Calculated properties

Al substituting for Co at the symmetric Σ3 [1-10] tilt grain boundary with (112) boundary plane in fluorite CoSi2 (X_Co substitutional at the GB, distance to GB plane 2.0 Å, one X atom per 1.04 nm²) was studied in r²SCAN (remark: not checked against measurements), where its solute binding energy relative to a substitutional site in bulk CoSi2, negative if bound equals 0.08 eV.